DFT results

r2SCAN gives Fe5Pt4Ni (P4/mmm) (remark: without LO-TO splitting) a top optical phonon of 264 cm⁻¹.
r2SCAN gives MgZrNi (P-62m) (remark: without LO-TO splitting) a top optical phonon of 340 cm⁻¹.
r2SCAN+D3(BJ) predicts that C18H10Se2 (P21/c) (remark: without LO-TO splitting) has a top optical phonon of 3203 cm⁻¹.
SevenNet-l3i5 (machine-learned potential) gives KSbF6 (R-3) (remark: without LO-TO splitting) a top optical phonon of 614 cm⁻¹.
PET-OMat-S (machine-learned potential) gives HfTa2Se4 (C2/m) (remark: without LO-TO splitting) a top optical phonon of 251 cm⁻¹.
PET-OMAD-S (machine-learned potential) gives PbCd4S3Se2 (I4mm) (remark: without LO-TO splitting) a top optical phonon of 280 cm⁻¹.
PET-OMAD-S (machine-learned potential) predicts that CaIn2GeCl6 (R3) (remark: without LO-TO splitting) has a top optical phonon of 252 cm⁻¹.
MACE-MPA-0 (machine-learned potential) gives CsTcF6 (R-3m) (remark: without LO-TO splitting) a top optical phonon of 616 cm⁻¹.
PET-MAD-S 1.6 (machine-learned potential) gives Sc2Cu2Sn (P4/mbm) (remark: without LO-TO splitting) a top optical phonon of 245 cm⁻¹.
PET-MAD-S 1.6 (machine-learned potential) predicts that RbKNaBi (P63mc) (remark: without LO-TO splitting) has a top optical phonon of 140 cm⁻¹.
MACE-MPA-0 (machine-learned potential) predicts that TiIrCoPt (F-43m) (remark: without LO-TO splitting) has a top optical phonon of 158 cm⁻¹.
SevenNet-0 (machine-learned potential) gives Y6As5S (C2/m) (remark: without LO-TO splitting) a top optical phonon of 193 cm⁻¹.
PET-MAD-S 1.6 (machine-learned potential) gives B6NP4As (P3m1) (remark: without LO-TO splitting) a top optical phonon of 964 cm⁻¹.
r2SCAN predicts that Pd2CuGa (P4/mmm) (ε_biax = -0.8% in the (001) plane) (remark: without LO-TO splitting) has a top optical phonon of 228 cm⁻¹.
PBEsol predicts that ordered Ba0.25Ca0.75S (P4/mmm) (remark: without LO-TO splitting) has a top optical phonon of 289 cm⁻¹.
PBEsol gives Al4B3P7 (Imm2) (remark: without LO-TO splitting) a top optical phonon of 681 cm⁻¹.
MACE-MPA-0 (machine-learned potential) predicts that UHf2O6 (C2/m) (remark: without LO-TO splitting) has a top optical phonon of 646 cm⁻¹.
HSE06 predicts that Zr3NbCN3 (P4/mmm) (remark: without LO-TO splitting) has a top optical phonon of 598 cm⁻¹.
PBEsol predicts that La2ZnPtO6 (C2/m) (remark: without LO-TO splitting) has a top optical phonon of 654 cm⁻¹.
PET-OMat-S (machine-learned potential) predicts that Ca6Pt2Au (P-31m) (remark: without LO-TO splitting) has a top optical phonon of 199 cm⁻¹.
PBEsol gives AgCd5 (P4/mmm) (remark: without LO-TO splitting) a top optical phonon of 137 cm⁻¹.
SevenNet-l3i5 (machine-learned potential) predicts that Rb2CuCrI6 (P-3m1) (remark: without LO-TO splitting) has a top optical phonon of 178 cm⁻¹.
MACE-MPA-0 (machine-learned potential) predicts that La2Fe4RhB4 (Fmmm) (remark: without LO-TO splitting) has a top optical phonon of 592 cm⁻¹.
PET-MAD-S 1.6 (machine-learned potential) predicts that MgCd2WN4 (I-42m) (remark: without LO-TO splitting) has a top optical phonon of 846 cm⁻¹.
PBEsol predicts that HfMoNb (P3m1) (remark: without LO-TO splitting) has a top optical phonon of 198 cm⁻¹.
PET-OMat-S (machine-learned potential) predicts that Ni5Cu2 (Immm) (remark: without LO-TO splitting) has a top optical phonon of 276 cm⁻¹.
SevenNet-l3i5 (machine-learned potential) predicts that CdAlF5 (Immm) (remark: without LO-TO splitting) has a top optical phonon of 627 cm⁻¹.
PET-OMat-S (machine-learned potential) predicts that TiMo4Al (C2/m) (remark: without LO-TO splitting) has a top optical phonon of 320 cm⁻¹.
SevenNet-l3i5 (machine-learned potential) gives SrCu3InO4 (Ama2) (remark: without LO-TO splitting) a top optical phonon of 484 cm⁻¹.
LDA gives CoNiAgCu (Pmm2) (remark: without LO-TO splitting) a top optical phonon of 280 cm⁻¹.
PBEsol predicts that Hf2ZrMoN2 (Amm2) (remark: without LO-TO splitting) has a top optical phonon of 621 cm⁻¹.
HSEsol gives Cu3Se2 (R32) (remark: without LO-TO splitting) a top optical phonon of 217 cm⁻¹.